First-principles data

Formula, System, Method, Remark, Result
α-In₂Se₃-type Al₂SSe₂ monolayer ordered S-Al-Se-Al-Se upward, "polar phase with the 4-coordinated metal on the bottom, coherent switching, fixed cell", r2SCAN+rVV10, not checked against measurements, ferroelectric switching barrier from the polar form 147.20 meV per 5-atom cell; back-switching barrier from the reversed form 90.37 meV per 5-atom cell
an α-In2Se3-type monolayer of Ga2Se3, "at -1% biaxial strain, uniform polarization reversal at fixed lattice", GGA-PBEsol, "not checked against measurements; the gap closes away from the polar form, so it's sensitive to the k-mesh", polarization switching barrier 92.69 meV per 5-atom cell